{"compound": "V₁₂CuGe₃", "space_group": "Pmmm, No. 47", "method": "r²SCAN", "d ln M/d ln V": 8.26, "bulk modulus B [GPa]": 165}
{"compound": "Sc₂MgN", "space_group": "Cmcm, No. 63", "method": "r²SCAN", "density of electronic states at εF [per eV per atom]": 0.64}
{"compound": "C₁₀H₆CoN₆NaO₈", "space_group": "P1̄, No. 2", "method": "HSE06", "calculated band-gap energy [eV]": 3.72}
{"compound": "ScZr₂Zn", "space_group": "Cm, No. 8", "method": "r²SCAN", "spectral width of the hyperbolic regime [eV]": 0.00, "average interband ε₂ between 800 and 2500 nm": 45}
{"compound": "Hf₂TaVGe₂", "space_group": "Immm, No. 71", "method": "r²SCAN", "intraband plasma frequency [eV]": 4.08, "vF,rms [×10⁵ m/s]": 5.18, "resistivity–mean free path product (ρλ) [×10⁻¹⁶ Ω m²]": 16.1, "minimum plasma frequency [eV]": 3.43, "ωp,max [eV]": 4.60, "resistivity × MFP along the best axis [×10⁻¹⁶ Ω m²]": 13.3}
{"compound": "Sr₂AgSb", "space_group": "Fm3̄m, No. 225", "method": "r2SCAN+rVV10", "average electron effective mass [m₀]": 0.17}
{"compound": "Ca₄Rh", "space_group": "Pm3̄m, No. 221", "method": "r²SCAN", "shortest Ca–Rh distance [angstrom]": 2.79, "nearest-neighbour spacing d(Ca–Ca) [angstrom]": 3.95}
{"compound": "YPt₃B", "space_group": "P4mm, No. 99", "method": "r²SCAN", "intraband plasma frequency [eV]": 4.19, "vF,rms [×10⁵ m/s]": 7.84, "resistivity–mean free path product (ρλ) [×10⁻¹⁶ Ω m²]": 23.5, "minimum plasma frequency [eV]": 4.03, "ωp,max [eV]": 4.50, "resistivity × MFP along the best axis [×10⁻¹⁶ Ω m²]": 19.8}